Computed values

BaY6Si3B6O24F2 (P3m1) was studied in r2SCAN, where its shear modulus μ equals 72.2 GPa, its Young modulus equals 187 GPa, its ν equals 0.29, its ρ equals 4.48 g/cm^3, its modulus of hydrostatic compression equals 147 GPa and its elastic anisotropy (universal index) equals 0.56.
orthorhombic MgAg<sub>2</sub>Au<sub>2</sub>Ga (Pmc2<sub>1</sub>, #26) was studied in r2SCAN, where its avg. Bader charge (Mg) equals 1.61 e, its avg. Bader charge (Ag) equals 0.04 e, its avg. Bader charge (Au) equals -1.07 e and its avg. Bader charge (Ga) equals 0.46 e.
monoclinic Au<sub>2</sub>GaTe<sub>3</sub> (Cc, #9) was studied in r²SCAN+rVV10, where its C44 equals 9.5 GPa, its C55 equals 13.8 GPa, its C66 equals 17.6 GPa, its C15 equals 7.3 GPa, its C25 equals -6.6 GPa and its C35 equals -1.2 GPa.
Within r2SCAN, the Mössbauer hyperfine parameters of 193Ir in monoclinic Ba<sub>2</sub>RhIrGa<sub>6</sub> (C2/m, #12) is found to have an Ir isomer shift δ (vs. Ir metal) of -0.04 mm/s.
Within r2SCAN, orthorhombic Sr<sub>6</sub>Zn<sub>2</sub>Al (Immm, #71) is found to have a calculated band gap of 0.00 eV.
monoclinic AlH<sub>2</sub>P<sub>3</sub>O<sub>10</sub>·2H<sub>2</sub>O (P2/c, #13) was studied in r²SCAN+rVV10, where its electron band mass equals 0.52 mₑ.
monoclinic strontium peroxide (C2/c, #15) was studied in r2SCAN, where its electron band mass equals 1.10 mₑ.
Within r2SCAN, Eu2AgSi3 (Fddd) is found to have a magnetization of 1.22 T and a spin polarization ratio at the Fermi level of 80 %.